Computed values

Crystal & Case & Functional & Remark & Result \\
\hline
gas-phase dissociative ionization e⁻ + Cu(acac)(PH3) → Cu(acac) + PH3⁺ + 2 e⁻ & acac: acetylacetonato & PBE0-D3(BJ)//ωB97X-D3(BJ) & not checked against measurements & thermodynamic energy threshold E_thr at 0 K 11.15 eV \\
gas-phase C2F3 fragmenting into CF2C and atomic fluorine & parent molecule: trifluorovinyl radical & B2GP-PLYP-D3(BJ)//ωB97X-D3(BJ) & not checked against measurements & energy required to break the bond at T = 0 K 4.49 eV \\